Calculated properties

Formula, Space group, Functional, net magnetization [μB/atom]
CrCoPt2, P4/mmm, r2SCAN meta-GGA, 1.29